DFT results

Calculations on the (010) surface of ZnHgBe2S4 (space group Cm) (slab thickness = 3.7 Å) with HSEsol yield a computed band-gap energy of 4.02 eV.
Calculations on the (010) surface of Ir2Ti (space group Cmmm) (slab thickness = 5.9 Å) with PBEsol yield a computed band-gap energy of 0.00 eV.
With HSE06, we obtain for Pb2FeC6N6 (space group P-3) a computed band-gap energy of 4.75 eV.
With HSE06, we obtain for TiZrHf2N4 (space group R-3m) a computed band-gap energy of 0.00 eV.
With HISS, we obtain for the (110) surface of ZnCuLaMg (space group F-43m) (slab thickness = 4.9 Å) a computed band-gap energy of 0.00 eV.
Calculations on YbAl2Ge2 (space group P-3m1) with MGGAC (remark: 4f levels left out) yield a computed band-gap energy of 0.00 eV.
With HSE06, we obtain for the (010) surface of InGa2BAs4 (space group Cm) (7.8 Å film) a computed band-gap energy of 1.46 eV.
Calculations on RuW2Se4 (space group P-1) with PBEsol yield a computed band-gap energy of 0.41 eV.